Computed values

Task: estimate the LAK on r²SCAN geometries result for an O atom (bonded to 2 In and 2 Zn; 3.16 Å from the defect) at an O vacancy (charge 0; the missing O was bonded to 3 In and 1 Zn; nearest metals In at 1.5 Å, In at 2.0 Å, In at 2.4 Å, Zn at 2.5 Å and Zn at 3.1 Å) in amorphous InGaZnO₄ (remark: such values missed their lab check; a learned potential made the glass).
Answer: ¹⁷O quadrupolar coupling constant C_Q 3.57 MHz